As measured, unstrained ZnO (wurtzite, P63mc) has a band gap of 3.37 eV (bulk). ZnO (zinc oxide) ((0001) biaxial strain, ε = -2.4%) was studied in HSE06@PBE, where its calculated energy band gap equals 2.56 eV. Within LDA, YSc3InN5 (Cm) (+3.6% uniaxial strain along [010]) is found to have a longest In bond length in the first coordination shell of 2.397 Å and a ⟨ε_⊥⟩ of -0.753 %. HgSnSeTe (Pm) ((100) biaxial strain, ε = +1.6%) was studied in rev-vdW-DF2, where its calculated energy band gap equals 0.00 eV. Within mBJ, calcium carbide-I (I4/mmm) is found to have a calculated direct gap E_g,dir of 3.375 eV.